antiparallel, AbC CbA-stacked bilayer with CdCl$_{2}$ over HfSe$_{2}$, stacking notation starts at the bottom, capitals mark anions, common in-plane lattice imposed on the layers; HSE06-D3(BJ) on r²SCAN+rVV10 geometries (remark: not checked against measurements; sensitive to the layer spacing, which this method didn't relax); relative energy ΔE (reference: AbC AcB stacking) 90.65 meV per unit cell
bilayer of HfSSe (Se-Hf-S from the bottom) on HfSSe (S-Hf-Se from the bottom) midway between AbC AcB and AbC BaC stacking, stacking order: bottom → top, anions: uppercase; HSE06-D3(BJ) on r²SCAN+rVV10 geometries (remark: not checked against measurements; sensitive to the layer spacing, which this method didn't relax); relative energy ΔE (reference: AbC AcB stacking) 21.90 meV per unit cell
antiparallel 2L MgI$_{2}$ at the AbC AcB → AbC BaC sliding midpoint, stacking order: bottom → top, anions: uppercase; HSE06-D3(BJ) on r²SCAN+rVV10 geometries (remark: not checked against measurements; sensitive to the layer spacing, which this method didn't relax); relative energy ΔE (reference: AbC AcB stacking) 20.77 meV per unit cell
bilayer of ZrSSe (S-Zr-Se from the bottom) on ZrSe$_{2}$ in AbC BaC stacking, stacking notation starts at the bottom, capitals mark anions, common in-plane lattice imposed on the layers; HSE06-D3(BJ) on r²SCAN+rVV10 geometries (remark: not checked against measurements; sensitive to the layer spacing, which this method didn't relax); relative energy ΔE (reference: AbC AcB stacking) 1.53 meV per unit cell
antiparallel, AbC CbA-stacked bilayer with MgCl$_{2}$ over PtSe$_{2}$, stacking notation starts at the bottom, capitals mark anions, common in-plane lattice imposed on the layers; optB86b-vdW (remark: not checked against measurements; sensitive to the choice of valence shells); relative energy ΔE (reference: AbC AcB stacking) 55.82 meV per unit cell; interlayer distance between facing atomic planes 3.734 Å
SnS$_{2}$-supported ZrSSe layer (Se-Zr-S bottom to top) in the registry halfway between AbC AcB and AbC BaC, stacking notation starts at the bottom, capitals mark anions, common in-plane lattice imposed on the layers; HSE06-D3(BJ) on r²SCAN+rVV10 geometries (remark: not checked against measurements; sensitive to the layer spacing, which this method didn't relax); relative energy ΔE (reference: AbC AcB stacking) 15.75 meV per unit cell
antiparallel bilayer of CdI2-type CaBr2 in AbC CbA stacking, stacking order: bottom → top, anions: uppercase; rev-vdW-DF2 (remark: not checked against measurements; sensitive to the choice of valence shells); relative energy ΔE (reference: AbC AcB stacking) 60.92 meV per unit cell; interlayer distance between facing atomic planes 3.850 Å
bilayer of SnSSe (Se-Sn-S from the bottom) on SnSe$_{2}$ in AbC BaC stacking, stacking notation starts at the bottom, capitals mark anions, common in-plane lattice imposed on the layers; optB86b-vdW (remark: not checked against measurements; sensitive to the choice of valence shells); relative energy ΔE (reference: AbC AcB stacking) 7.09 meV per unit cell; interlayer distance between facing atomic planes 2.970 Å
ZrS$_{2}$ monolayer capped by PtSSe (S-Pt-Se from the bottom), with the cap layer shifted 7/12 of the long in-plane cell diagonal from AbC CbA stacking, stacking written bottom to top (capitals = anions), both layers on one strained lattice, AbC AcB at 1/3; r²SCAN+rVV10 (remark: not checked against measurements); relative energy ΔE (reference: AbC AcB stacking) 17.09 meV per unit cell; interlayer distance between facing atomic planes 3.059 Å; dipole potential step (upper vacuum relative to lower vacuum) 616.7 mV
bilayer of BiTeCl (Te-Bi-Cl from the bottom) midway between AbC AcB and AbC BaC stacking, stacking order: bottom → top, anions: uppercase; LDA (remark: not checked against measurements); relative energy ΔE (reference: AbC AcB stacking) 16.07 meV per unit cell; interlayer distance between facing atomic planes 3.003 Å; dipole potential step (upper vacuum relative to lower vacuum) -1692.4 mV
ZrSSe on HfSe$_{2}$ with the Se plane at the interface (Se-Zr-S upward), AbC CbA stacking, stacking notation starts at the bottom, capitals mark anions, common in-plane lattice imposed on the layers; rev-vdW-DF2 (remark: not checked against measurements; sensitive to the choice of valence shells); relative energy ΔE (reference: AbC AcB stacking) 69.46 meV per unit cell; interlayer distance between facing atomic planes 3.610 Å
a bilayer of HfSSe (S-Hf-Se from the bottom) on HfS2 with its upper layer shifted 7/12 of the cell's long diagonal from AbC CbA stacking, sites lettered from the bottom, anions in capitals, strained to a common lattice, AbC AcB is at 1/3; r²SCAN+rVV10 (remark: not checked against measurements); relative energy ΔE (reference: AbC AcB stacking) 5.94 meV per unit cell; interlayer distance between facing atomic planes 3.135 Å; dipole potential step (upper vacuum relative to lower vacuum) -51.1 mV